Calculated properties

the gas-phase reaction ZrCp(OH)3 → ZrCp(OH)2 + OH by a collision-limit estimate on ωB97M(2)//PBE0-D3(BJ) (remark: not checked against measurements) => upper limit of log10 k∞ (k∞ in s⁻¹) at 200 °C -36.5, upper limit of log10 k∞ (k∞ in s⁻¹) at 300 °C -27.2, upper limit of log10 k∞ (k∞ in s⁻¹) at 400 °C -20.6
Q³ α-cristobalite SiO2(101) surface (4.9 SiOH nm⁻²), band of the Hf-O stretch of O bonded to C and Hf (mixed with the O-C stretch of CH3 bonded to O; 2 modes per cell) at the reacting site before the step O-Hf(OMe)3* + H2S → O-Hf(OMe)2(SH)* + MeOH (earlier: Hf(OMe)4 monomer binds at O-H and loses OMe as MeOH), 1.6 nm² cell by r2SCAN+rVV10 (remark: not checked against measurements; less sure, as it couples to atoms that were held) => IR intensity per cell with the field normal to the surface 32 km/mol
SnSSe/SnSe2 heterobilayer (SnSSe on top, ordered Se-Sn-S from the bottom) under interlayer sliding from AbC AbC to AbC BcA stacking, sites lettered from the bottom, anions in capitals, strained to a common lattice by DFT (LDA) (remark: not checked against measurements) => peak shear stress τ_max, sliding from the AbC AbC stacking 650 MPa
β-Ga2O3, complex formed by a Zn-on-Ga substitution and an Al-on-Ga substitution, charge +1, spin 1, on the Ga site with 4 O at a mean 1.84 Å and the Ga site with 6 O at a mean 2.00 Å, about C1 symmetry, nucleus: Ga with 4 O at 1.81 to 1.91 Å, 4.82 Å from the atom with the most spin by DD-PBE0 on HSE06 geometries (remark: the isotropic part lacks core polarization) => ⁶⁹Ga isotropic hyperfine coupling -31.1 MHz, ⁶⁹Ga anisotropic hyperfine parameter b (A∥ = a + 2b) 0.42 MHz
In2O3(111) (bixbyite, clean surface), Si atom (in ClH2Si; bonded to 2 H and Cl, and to O of the surface) of reacted SiH2Cl2 (split into ClH2Si (on O) and Cl (on In)), coverage 0.56 per nm² by r2SCAN ΔSCF on r2SCAN+rVV10 geometries (remark: its lab check passed, but had no case like this; other products may be lower) => Si 2p3/2 BE (vs. E_vac of the adsorbate-free surface, one-point calibration to experiment) 107.71 eV
bare anatase-phase TiO2 (101) substrate, S atom (bonded to H and C, and to Ti of the surface) of intact adsorbed EtSH, coverage 0.86 per nm² by r2SCAN ΔSCF on r2SCAN+rVV10 geometries (remark: its lab check passed, but had no case like this) => S 2p3/2 BE (vs. E_vac of the adsorbate-free surface, one-point calibration to experiment) 168.97 eV
SiH2I2* → SiH2I* + I* on Cl-precovered Co/Si-terminated CoSi(100) (8.5 Cl/nm²), 1.17 nm² cell by harmonic transition-state theory on optB88-vdW//rev-vdW-DF2 (remark: the same calculation in rev-vdW-DF2 missed its lab check on clean surfaces' barriers; the saddle has no imaginary mode on a rigid slab; the surface itself rearranges; the layer rearranges into a higher form than its reference, and a lower one may exist; the barrier may be too low, as DFT didn't follow the whole path) => log10 of the reactive sticking coefficient at 300 °C, neglecting site blocking by the layer -24.6
bare Ir(111), band of the Si-H stretch of SiH bonded to three Ir (one mode per cell) at the reacting site after the step SiH3* → SiH2* + H* (earlier: SiH4 dissociates at its bond to H), 1.0 nm² cell by DFT (PBEsol) (remark: one H had left the Si atom beforehand, which the equation doesn't show; the product may have lower forms) => mean bond distance of the stretching bonds 1.496 Å
a-InGaO (In:Ga = 2:1), In atom (bonded to 6 O; to 5 O without the defect; 2.75 Å from the defect) at interstitial H (charge -1; as a hydroxyl; nearest metals In at 2.5 Å, In at 2.7 Å, In at 2.7 Å, In at 2.7 Å and In at 2.8 Å) by LAK on r2SCAN geometries (remark: such values missed their lab check, which had only other elements; a learned potential made the glass; metals trap two of the electrons, and in HSE06 such forms are almost never as stable as charge +1; includes a lasting rearrangement of the glass) => ¹¹⁵In quadrupolar coupling constant C_Q -81 MHz
antipolar orthorhombic Pbca Hf0.75Zr0.25O2 with a germanium cation fraction of 3.12%, stress-free, one quasi-random Hf23Zr8GeO64 cell by DFT (PBEsol) (remark: not checked against measurements) => smallest pseudocubic lattice constant 4.995 Å, second-longest pseudocubic lattice parameter 5.045 Å, pseudocubic long-axis length 5.212 Å
vapor-phase conversion of GaH2F and SiH4 into GaH3 and SiH3F by exchange of ligands by PBE0-D3(BJ)//ωB97X-D3(BJ) (remark: not checked against measurements) => reaction enthalpy ΔH_r (298 K) -19.1 kJ mol⁻¹
DB_In (back bonds to 2 P + 1 O) near the HfO2/InP interface on the In-terminated (001) face of InP, 0.9 Å into the InP from interface 2, the lower cation-terminated (001) face of InP against HfO2, total charge 0, reaction: In-H → bare In + H in a nearby bond by DFT (r2SCAN) (remark: one path at one site in one model; the bonds that change differ from those named; the products have a lower arrangement; only H's modes are counted; not checked against measurements) => zero-point energy of the transition state minus that of the reactant state, with hydrogen -0.036 eV, zero-point correction to the forward migration or reaction barrier for ²H -0.025 eV, zero-point shift of the backward barrier, protium -0.088 eV, zero-point energy correction to the reverse barrier for deuterium -0.062 eV, ΔZPE of reaction for H 0.052 eV, zero-point vibrational energy (ZPVE) correction to the energy of reaction, deuterium case 0.037 eV